{"compound": "Ru(0001), with a full layer of H in fcc hollows", "system": "recoil ejection of RuH from the surface, RuH with its shared ligands kicked outward normal to the surface, its Ru bonded to 9 surface Ru and 2 surface H atoms, its H atoms making 2 bonds to surface Ru, Ru 1.04 Å under the uppermost atom, 1.01 nm², 0 K, one run at 8.631 eV recoil, fragment being the kicked atoms carrying any ligands that held on, minus any that split away", "method": "r2SCAN molecular dynamics", "KE_⊥ of the departing fragment at 140.86 fs [eV]": 0.73, "KE_⊥ of the departing fragment at 187.72 fs [eV]": 0.53}
{"compound": "Si0.5Ge0.5(100)-(2×1) with one H on each dimer atom, then H replaced by F at 6.5 per nm²", "system": "recoil ejection of Si from the surface, kick along the outward normal to the Si atom and not to its ligands, which has 3 Si-F and 1 Si-Ge bonds to the surface or its ligands and lies 0.98 Å below the highest atom, 1.22 nm² cell at 0 K, one trajectory after a recoil of 5.487 eV, the departing fragment being the kicked atoms with any ligands that hung on them, less any that have broken away", "method": "r2SCAN molecular dynamics", "KE_⊥ of the departing fragment at 29.43 fs [eV]": 1.25, "KE_⊥ of the departing fragment at 58.85 fs [eV]": 1.02}
{"compound": "initially clean W(110) surface with O at a coverage of 1.2 × 10¹⁴ cm⁻²", "system": "recoil ejection of WO from the surface, outward-normal kick to the whole WO group incl. shared ligands, 10 W-W and 2 O-W bonds to the surface, W 1.16 Å below the highest atom, 0.85 nm² cell, 0 K, single trajectory at 11.56 eV recoil, departing fragment = kicked atoms plus ligands still attached, minus any that broke away", "method": "r2SCAN molecular dynamics", "KE_⊥ of the departing fragment at 192.46 fs [eV]": 0.68, "KE_⊥ of the departing fragment at 267.45 fs [eV]": 0.23, "KE_⊥ of the departing fragment at 366.45 fs [eV]": 0.27}